a mean-field microkinetic model on r2SCAN+rVV10//rev-vdW-DF2 (worse than guessing on published processes) gives PtSi deposition on the Si-terminated (011) face of PtSi (indexed with b < a < c) by thermal ALD with successive exposures to Pt(CH₃)₂(CO)₂ and SiH₃CH₃ (doses: 10 Pa for 2 s then 100 Pa for 10 s, with 5 s purges) (remark: this model missed its lab check; growth from the precursor alone may be false; the model has no sink for the precursor's carbon, so any that stays limits growth; saturation is unsure, as dense layers rebuild the surface; unlimited, CVD-like growth from an endless supply of gas, with solid C favoured) a net Pt deposition per ALD cycle at 300 °C of 2.0 atoms/nm², a net Si deposition per ALD cycle at 300 °C of 1.6 atoms/nm², a net Pt deposition per ALD cycle at 400 °C of 13 atoms/nm² and a net Si deposition per ALD cycle at 400 °C of 13 atoms/nm².